Calculated properties

formula & case & theory & remark & molecular adsorption energy (negative if bound) [eV] \\
\hline
clean W(110) surface & (cyclopentadienyl)tris(dimethylamido)hafnium adsorbed on a full inhibitor layer of diethyl sulfide (bound by Et2S → C2H5S* + C2H5*; 2.7 per nm²), less one molecule per cell,, slab cell with a surface area of 1.48 nm² & rev-vdW-DF2//r²SCAN+rVV10 & not checked against measurements; the inhibitors move aside, over an unknown barrier & -0.93 \\
clean TiN (100) facet & WF6 adsorbed on a full inhibitor layer of butanethiol (bound by BuSH → C4H9S* + ½ H2; 5.6 per nm²), slab cell with a surface area of 1.78 nm² & r²SCAN+rVV10 & not checked against measurements; its electronic state is in doubt; the reference layer relaxed to a lower form & -0.48 \\